Calculated properties

2H-WSe2:Re (P63/mmc, [Re] = 5.0×10²⁰ cm⁻³, 3.12% of W sites) (bulk layered host, neutral dopants in periodic supercell geometry, lattice held at undoped r2SCAN+rVV10 values, site sym. mm2, w/o SOC) was studied in TASK on r2SCAN+rVV10 geometries (remark: not checked against measurements; another form is close in energy, and other methods may prefer it), where its projection of the CBM state onto Re equals 8.8 % and its CBM spin splitting (minority − majority) equals -0.111 eV.